DFT results

RbIr₄GaAl₂Ge in P4/nmm
functional: r2SCAN+rVV10
energy relative to the most stable decomposition products: 27 meV per atom
electronic DOS g(E_F): 0.24 per eV per atom

Mg₈ThSi₇F₄₈ in R3̄
functional: r2SCAN meta-GGA
volumetric mass density: 3.40 g/cm3
energy relative to the most stable decomposition products: 36 meV per atom
atomization energy per atom: 5.10 eV per atom

Os₄ZnAl₆Si(110) surface in P2
functional: r2SCAN meta-GGA
remark: may be polar
γ_surf: 2.17 J/m²

PtSO₄ (platinum(II) sulfate) in C2/c
functional: r2SCAN meta-GGA
formation energy from the elements: -0.96 eV per atom

Ti₂Ru₂Au₂Al(001) surface in I4/mmm, slab: large
functional: r2SCAN meta-GGA
meta-GGA (r2SCAN) adsorption energy for *F: -0.33 eV

PdSn₂ in Cmce
functional: r2SCAN meta-GGA
total magnetic moment per atom: 0.00 μB/atom

Ag₁₁Sb in C2/m
functional: r2SCAN meta-GGA
total magnetic moment per atom: 0.00 μB/atom

Ni₂Al₂Ge in P3m1
functional: HSE06 hybrid DFT
calculated bandgap: 0.00 eV

MnFe₃Co₄ in R3̄m
functional: r2SCAN meta-GGA
mean formation energy of a set of vacancies: 1.58 eV

PdCu₃ in P6₃/mmc
functional: r2SCAN meta-GGA
modulus of elasticity in shear: 46 GPa
elastic modulus: 125 GPa

Rb6V2O7(O2) in P21
functional: r2SCAN meta-GGA
formation energy from the elements: -2.18 eV per atom

In₂Ga₁₃RhO₂₄ in P1̄
functional: r2SCANh
total magnetic moment per atom: 0.00 μB/atom

IrAs₂ (iridium diarsenide) in P2/c
functional: HSE06 hybrid DFT
calculated bandgap: 0.73 eV
measured: IrAs2 (P21/c): optical gap 1.0 eV (298 K, approximate)

Fe₇GaAl₄ in P3̄m1
functional: r2SCAN meta-GGA
total magnetic moment per atom: 1.39 μB/atom

Hg₂CdTe₃ in Cc
functional: HSE06 hybrid DFT
calculated minimum direct band gap: 0.48 eV

Ba₅La₃Sb₆ in P2₁
functional: r2SCAN+rVV10
volumetric mass density: 5.86 g/cm3
energy relative to the most stable decomposition products: 41 meV per atom
atomization energy per atom: 4.25 eV per atom
electronic DOS g(E_F): 0.42 per eV per atom

NaLaOTe in P4/nmm
functional: r2SCAN+rVV10
V/N: 23.6 Å3/atom

Rh2(SO4)3 in R-3
functional: HSE06 hybrid DFT
calculated bandgap: 3.62 eV

Ba₂H₃(OH) in P2₁/m
functional: r2SCAN+rVV10
incompressibility: 39 GPa

La₂Si₂O₇ (lanthanum disilicate) in C2/m, Heᵢ
functional: r2SCAN meta-GGA
He binding energy (one added atom): -0.18 eV
V(host + one He atom) − V(host): -9.3 Å^3
change in total magnetic moment of the cell on adding one He atom: 0.00 μ_B

La₂AlIrO₆ in P2₁/c, neutral Vac_O, O-rich
functional: r2SCAN meta-GGA
formation enthalpy: 4.27 eV

Ti3Ga2B4 in P-6m2
functional: DFT (PBEsol)
total magnetic moment per atom: 0.00 μB/atom

SrMgSbBr in R3̄m
functional: r2SCAN+rVV10
volumetric mass density: 4.10 g/cm3
energy relative to the most stable decomposition products: 23 meV per atom
atomization energy per atom: 3.48 eV per atom

Sr4SiTeSe in Pnma
functional: G0W0@r2SCAN (with r2SCAN's spin-orbit coupling added)
calculated smallest direct gap from G0W0 with spin-orbit coupling: 1.13 eV
calculated G₀W₀+SOC gap difference E_g(direct) − E_g(fundamental): 0.00 eV